Simulation summary

Q: What does HSE06 give for Nb on Hf's site next to Sr on Hf's site in monoclinic HfO2 (P21/c) (charge 0, spin 1/2, about C1 symmetry, nucleus: Hf with 7 O at 2.03 to 2.22 Å, 3.08 Å from the atom with the most spin) (remark: this charge is never the stable one; the isotropic part lacks core polarization)?
A: The smallest-magnitude principal value of the ¹⁷⁷Hf hyperfine tensor is -6.64 MHz, the ¹⁷⁷Hf A-tensor eigenvalue of intermediate magnitude is -6.75 MHz and the ¹⁷⁷Hf principal hyperfine coupling constant (largest in magnitude) is -7.69 MHz.